Computed values

We ran HSE06 on BaAg2NbS4 (I222, #23) and found that its volume is 25.1 Å^3/atom.